BaPd4BiP2 in P4/mmm, neutral Pd-on-P antisite, 32-atom cell, from the pure elements by PET-OMat-S (machine-learned potential) -> formation energy 0.70 eV
C15 Cr₂Hf, V(Cr)⁰, 24-atom cell, Hf-rich by PET-OMAD-S (machine-learned potential) -> formation energy 2.68 eV
Pd₄Sr₂GeAs₃ in P4̄m2, tetragonal, V(As)⁰ (4-fold site), 30-atom cell, from the pure elements by BEEF-vdW (remark: doubtful: it includes the strain energy of another functional's geometry) -> formation energy 0.88 eV
Al₄InP₂As₃ in Cm, monoclinic, V(Al)⁰ (site 2 of 4), 30-atom cell, from the pure elements by DFT (r2SCAN) -> formation energy 4.95 eV
Cs₂MgCdBi₂ intermetallic in P4̄m2, tetragonal, V(Cs)⁰, 24-atom cell, from the pure elements by hybrid DFT (HSE06) (remark: doubtful: it includes the strain energy of another functional's geometry) -> formation energy 1.64 eV
cesium rubidium yttrium selenide (CsRbY₂Se₄) in P6̄m2, hexagonal, Rb(Cs)⁰, 32-atom cell, from the pure elements by hybrid DFT (HSE06) (remark: doubtful: it includes the strain energy of another functional's geometry) -> formation energy 0.02 eV
Nb6Mn3O11 in P-3m1, neutral Nb interstitial, 40-atom cell, from the pure elements by r2SCAN+rVV10 (remark: not the ground state; doubtful: it includes the strain energy of another functional's geometry) -> formation energy 2.48 eV
Ca₃LaSn₁₂ intermetallic in P4/mmm, tetragonal, La(Ca)⁰ (site 1 of 2), 32-atom cell, from the pure elements by DFT (PBEsol) -> formation energy -0.69 eV
Pt₂CuGa intermetallic in I4/mmm, tetragonal, V(Ga)⁰, 32-atom cell, from the pure elements by PET-MAD-S 1.6 (machine-learned potential) -> formation energy 2.67 eV
VTi₅C₃N₃ in Pm, monoclinic, Vac(Ti)⁰ (next to 1 C and 5 N), 24-atom cell, from the pure elements by DFT (PBEsol) -> formation energy 5.07 eV
yttrium copper germanide (YCu₆Ge₂) in P4/mmm, tetragonal, Bᵢ⁰, 36-atom cell, from the pure elements by r2SCAN+rVV10 -> formation energy 1.51 eV
Ta2Nb5 in I4/mmm, neutral Nb vacancy (site 1 of 3), 35-atom cell, Nb-rich by GAM (remark: doubtful: it includes the strain energy of another functional's geometry) -> formation energy 4.44 eV